Within r2SCAN+U, CoScO3 perovskite is found to have an effective mass of holes in the a direction of 2.9 mₑ, a hole eff. mass (c direction) of 4.7 mₑ and a m*h,b of 6.7 mₑ.
Within r2SCAN+rVV10, C18H22I2N2O7 (#5) is found to have a m*h,b of 4.9 mₑ and a hole eff. mass (c direction) of 12 mₑ.